Calculated properties

tetragonal CaIr₂SiGe(1 0 0) surface (P4/nmm), 4.1 Å slab by DFT (r2SCAN) → electron work function 4.1 eV
tetragonal Mg₂LaZn₂(1 0 0) surface (I4/mmm), 6.5 Å slab by rMS-RPBEl → electron work function 3.2 eV